r2SCAN ΔSCF on r2SCAN+rVV10 geometries run on Ir(111)-(2×2) with 0.25 ML of O in fcc sites, surface Ir atom (bonded to H and 9 Ir, and to Al of the adsorbate; 1.1 Å below the adsorbate-free surface's top heavy atom) beside reacted AlHMe2 (split into CH3Al (on Ir and O), H (on Ir) and CH3 (on O)), areal coverage of 0.98 per square nanometer (remark: its lab check passed, but had no case like this; other products may be lower) finished: Ir 4f7/2 binding energy (referenced to the Fermi level, calibrated to one measured line) = 60.57 eV, Ir 4f7/2 CLS relative to the substrate component = -0.24 eV, initial-state contribution to the Ir 4f7/2 core-level shift relative to the substrate peak = -0.49 eV, final-state contribution to the Ir 4f7/2 core-level shift relative to the substrate peak = 0.25 eV